First-principles data

Calculations on the PdAuSb2(10-10) surface (space group #164) (t_film = 14.7 Å) with PBEsol yield a WF of 4.6 eV. Calculations on a neutral Hf vacancy (V_Hf) (15-fold site) in Hf4Al3 (space group #65) (28-atom supercell, Al-rich conditions) with LAK (remark: doubtful: it includes the strain energy of another functional's geometry) yield a formation energy of 3.5 eV. With HISS, we obtain for the (110) surface of AgCl (space group P42/mnm) (12.5 Å film) (remark: doubtful: it includes the strain energy of another functional's geometry) a surface energy of 0.2 J/m^2. With r2SCAN, we obtain for the ordered Hg0.2Zn0.8Se0.4Te0.6(11-20) surface (space group #160) (t_film = 8.5 Å) a calculated direct band gap of 1.784 eV.